Calculated properties

When a defect pair of lithium at the magnesium position and sodium at the magnesium position in MgO in Fm-3m, #225 (charge -1, spin 1/2, about Cs symmetry, nucleus: Mg with 6 O at 2.03 to 2.14 Å, 2.03 Å from the atom with the most spin) is calculated with PBEsol on HSE06 geometries (remark: HSE06, which gave the structure, may spread the hole too far; the isotropic part lacks core polarization), the ²⁵Mg isotropic hyperfine coupling constant is 2.20 MHz and the anisotropic ²⁵Mg hyperfine coupling constant b (A∥ = a + 2b) is -0.23 MHz.

We ran PBE0-D3(BJ)//ωB97X-D3(BJ) on the gas-phase ligand-exchange reaction ReF6 + SiH(CH3)3 → ReHF5 + SiF(CH3)3 (remark: not checked against measurements; strong spin-orbit coupling is left out) and found that its ΔH_rxn at 298 K is -63.7 kJ mol⁻¹.